| formula | system | method | remark | result |
|---|---|---|---|---|
| double perovskite Ca2FeSbO6 | neutral Ca vacancy, 40-atom cell, μ_i = μ_i(pure element) | HSE06 | not the ground state | ΔE_f 10.04 eV |
| α2-trititanium aluminide | (10-11) surface, 6.7 Å thick film | r²SCAN | - | electron work function 3.97 eV |